Calculated properties

Task: estimate the DFT-HSE06 result for a (11-20)-oriented surface of intermetallic RhCoPt2 in R-3m (d_slab = 5.4 Å) (remark: doubtful: it includes the strain energy of another functional's geometry).
Answer: surface energy 2.0 J/m2